Ca2HgAsP (space group Cmc21), temperature: 800 by PET-MAD corrected by r2SCAN+rVV10 -> CTE anisotropy Δα (max − min over a, b and c) between 300 K and 800 K, from MD using a DFT-corrected force field 16.2 ppm/°C